{"compound": "CoSbO2Br", "space_group": "P21/m", "method": "HSE06", "sizes of the largest moments within atomic spheres (Co) [μB]": 2.61}
{"compound": "C2H6F3NOSi", "space_group": "P21/c", "method": "r2SCAN+rVV10", "electron density of states mass [m_e]": 1.7, "effective density of conduction states at 300 K [per cm³]": 5.6e+19, "distance to the next conduction band [eV]": 0.09, "hole mass [m_e]": 26, "hole density of states mass [m_e]": 18, "effective density of valence states at 300 K [per cm³]": 2e+21}
{"compound": "monoclinic SbH3F8", "space_group": "P2_1, No. 4", "method": "r2SCAN+rVV10", "mean Bader basin volume (Sb) [Å³]": 8.3, "mean Bader basin volume (H) [Å³]": 1.0, "mean Bader basin volume (F) [Å³]": 15.1}
{"compound": "monoclinic Zr2Te", "space_group": "C2/m, No. 12", "method": "r²SCAN", "interband ε2 (3 eV)": 16, "interband ε2 (5 eV)": 8.8}
{"compound": "monoclinic Na5InSe4", "space_group": "P2_1/m, No. 11", "method": "r2SCAN+rVV10", "volume [Å³ per atom]": 26}
{"compound": "cubic CuMnCr4S8", "space_group": "F-43m, No. 216", "method": "r²SCAN", "mean Bader basin volume (Cu) [Å³]": 13.9, "mean Bader basin volume (Mn) [Å³]": 13.3, "mean Bader basin volume (Cr) [Å³]": 9.6, "mean Bader basin volume (S) [Å³]": 22.8}
{"compound": "tetragonal La2FePtN", "space_group": "P4/mmm, No. 123", "method": "r²SCAN", "field gradient Vzz (La) [×10²¹ V/m²]": -20.3, "field gradient's asymmetry (La)": 0.22, "quadrupole coupling size (La) [MHz]": 101, "highest NQR line (La) [MHz]": 21.6, "field gradient Vzz (Fe) [×10²¹ V/m²]": -9.26, "field gradient's asymmetry (Fe)": 0.00}
{"compound": "hexagonal Mg3Au", "space_group": "P6_3/mmc, No. 194", "method": "r²SCAN", "resistivity times mean free path along worst axis [×10⁻¹⁶ Ω m²]": 21.0}
{"compound": "RbPbCoCl5", "space_group": "C2/c", "method": "r2SCAN+U+rVV10", "net moment [μB per atom]": 0.0}
{"compound": "monoclinic NaSrPS4", "space_group": "P2_1/m, No. 11", "method": "r2SCAN+rVV10", "hole mass (along b) [m_e]": 0.43, "hole mass (at 13° from [10−1]) [m_e]": 3.7, "hole mass (along [101]) [m_e]": 20}
{"compound": "monoclinic SrPt2SnSb", "space_group": "P2_1/m, No. 11", "method": "r²SCAN", "volume [Å³ per atom]": 23}
{"compound": "orthorhombic Ti5Co6Ga", "space_group": "Immm, No. 71", "method": "r²SCAN", "electrons per atom (filled shells, Ti 3d)": 2.9, "band centre from the Fermi level (filled shells, Ti 3d) [eV]": -2.44, "electrons per atom (filled shells, Co 3d)": 7.8, "band centre from the Fermi level (filled shells, Co 3d) [eV]": -2.53, "electrons per atom (filled shells, Ga 4s)": 1.3, "band centre from the Fermi level (filled shells, Ga 4s) [eV]": -7.53}
{"compound": "monoclinic AgRhSe2", "space_group": "C2/m, No. 12", "method": "r²SCAN", "volume [Å³ per atom]": 21}
{"compound": "rhombohedral CsNa2BiCl6", "space_group": "R3, No. 146", "method": "r2SCAN+rVV10", "volume [Å³ per atom]": 29}
{"compound": "orthorhombic Pb3CuO4", "space_group": "Cmcm, No. 63", "method": "r2SCAN+rVV10", "electron mass (along a) [m_e]": 0.84, "electron mass (along c) [m_e]": 1.2, "electron mass (along b) [m_e]": 22}
{"compound": "triclinic C4H15N9O12", "space_group": "P-1, No. 2", "method": "r2SCAN+rVV10", "mean Bader charge (C) [e]": 0.75, "mean Bader charge (H) [e]": 0.49, "mean Bader charge (O) [e]": -0.63, "mean Bader charge (N) [e]": -0.31}
{"compound": "monoclinic La2IrSi", "space_group": "P2_1/m, No. 11", "method": "r²SCAN", "absorption of a small sphere in water (400 to 700 nm) [μm²/μm³]": 15, "absorption of a small sphere in water (700 to 1350 nm) [μm²/μm³]": 6.0}
{"compound": "rhombohedral Sr3Sb2Te2S4", "space_group": "R-3m, No. 166", "method": "HSE06", "calculated least direct gap [eV]": 1.27, "calculated band gap with spin-orbit coupling [eV]": 1.03, "calculated least direct gap with spin-orbit coupling [eV]": 1.03}
{"compound": "tetragonal CsTl(SeH)2", "space_group": "I4/m, No. 87", "method": "r2SCAN+rVV10", "energy of formation [eV per atom]": -0.5}
{"compound": "CsHg5Cl11", "space_group": "C2/m", "method": "r2SCAN+rVV10", "nearest neighbours (Hg–Cl) [Å]": 2.32, "nearest neighbours (Cs–Cl) [Å]": 3.31}
{"compound": "Rb3Ac2NpSe6", "space_group": "C2/m", "method": "r2SCAN+rVV10", "sizes of spin moments (with spin-orbit coupling, Np) [μB]": 3.64, "net spin moment (with spin-orbit coupling) [μB per formula unit]": 3.88}
{"compound": "orthorhombic Li4ZnN3H3", "space_group": "Imm2, No. 44", "method": "r²SCAN", "electrons per atom (filled shells, Zn 3d)": 10, "band centre from the valence band top (filled shells, Zn 3d) [eV]": -5.64, "electrons per atom (filled shells, N 2p)": 4.8, "band centre from the valence band top (filled shells, N 2p) [eV]": -2.68, "electrons per atom (filled shells, H 1s)": 0.3, "band centre from the valence band top (filled shells, H 1s) [eV]": -5.39}
{"compound": "Sr3CaGe2", "space_group": "Ibam", "method": "r2SCAN shifted to the HSE06 gap", "refractive index at 589 nm (along a)": 4.08, "refractive index at 589 nm (along b)": 4.50, "refractive index at 589 nm (along c)": 3.55}
{"compound": "monoclinic CaIrO4", "space_group": "P2_1, No. 4", "method": "r²SCAN", "elastic constant (C44) [GPa]": 44.9, "elastic constant (C55) [GPa]": 58.4, "elastic constant (C66) [GPa]": 132, "elastic constant (C15) [GPa]": 33.2, "elastic constant (C25) [GPa]": -9.0, "elastic constant (C35) [GPa]": 24.5}